DFT results

## Mg₃Au (P6₃/mmc, #194), (0001) surface, 17.1 Å thick film
AM05 results
E_vac − E_F: 3.2 eV

## PbBi (P4/mmm, #123), (110) surface, 7.5 Å thick film
DFT (PBE) results
E_vac − E_F: 3.9 eV